Calculated properties

## LaBi3Ni4O12 (space group P1)
r2SCAN+U results
mean Bader effective charge QB of La: 2.17 e
mean Bader effective charge QB of Bi: 2.29 e
mean Bader effective charge QB of Ni: 1.32 e
mean Bader effective charge QB of O: -1.19 e